First-principles data

## monoclinic hafnium dioxide, O self-interstitial, M_tot = 0 μ_B at q = +2, M_tot = 1 μ_B at q = +1
HISS + one-dimensional multiphonon theory with HSE06 coupling results
remark: a lower electronic state was found; the carrier changes its orbital on the way; the host also self-traps holes; such values missed their lab check badly, and real capture can be far faster
direct NMP hole capture cross section, 300 K, charge state +1: 4.6e-20 cm²